Simulation summary

MoB (I41/amd) / HISS / calculated bandgap energy: 0.00 eV [observed: band gap 0 eV (α, metallic, no gap)]